{"compound": "antiparallel bilayer of CdI2-type ZnBr2 on GaSe sliding from AbbA BaC to AbbA CbA stacking", "system": "stacking order: bottom → top, anions: uppercase, in-plane lattices: strained to match", "method": "rev-vdW-DF2", "remark": "not checked against measurements", "lattice constant a [Å]": 3.768, "shift in the vacuum electrostatic potential step, Δ(V_above − V_below) [mV]": 20.0, "magnitude of ΔP_2D/2 on switching (out-of-plane dipole per unit area) [pC/m]": 0.088}
{"compound": "a parallel bilayer of MoGe2N4 sliding from AbBcBbA BcCaCcB to AbBcBbA CaAbAaC stacking", "system": "sites lettered from the bottom, anions in capitals", "method": "r2SCAN+rVV10", "a (fixed at the monolayer value) [Å]": 2.996}
{"compound": "bilayer of BiTeCl (Cl-Bi-Te from the bottom) on BiTeCl (Te-Bi-Cl from the bottom) sliding from AbC AcB to AbC BaC stacking", "system": "anion positions in capital letters, lowest atomic plane first", "method": "optB86b-vdW", "remark": "not checked against measurements", "a (fixed at the monolayer value) [Å]": 4.236, "shift in the vacuum electrostatic potential step, Δ(V_above − V_below) [mV]": 88.3, "magnitude of ΔP_2D/2 on switching (out-of-plane dipole per unit area) [pC/m]": 0.391, "C11 (2D, monolayer) [N/m]": 30.7, "C12 (2D, monolayer) [N/m]": 7.8}
{"compound": "6-layer stack of MoS2 in AbA BcB CaC AbA BcB AbA stacking", "system": "anion positions in capital letters, lowest atomic plane first", "method": "r2SCAN+rVV10", "a (fixed at the monolayer value) [Å]": 3.171, "change in electrostatic potential from the bottom vacuum to the top vacuum [mV]": -168.8, "out-of-plane 2D polarisation (positive upwards) [pC/m]": -1.495}